Calculated properties

formula, theory, "shortest P-Ru distance (adsorbate P, surface Ru) [Å]", "shortest P-Al distance (adsorbate P, surface Al) [Å]", F–P bond length in the adsorbate [Å]
PF adsorbed on the Al/Ru-terminated RuAl(110) surface, rev-vdW-DF2, 2.22, 2.74, 1.64